With PBE, we obtain for Li2TaSbO6 (space group R-3, no. 148) (remark: without LO-TO splitting) a highest-frequency Γ mode without LO–TO splitting of 815 cm^-1.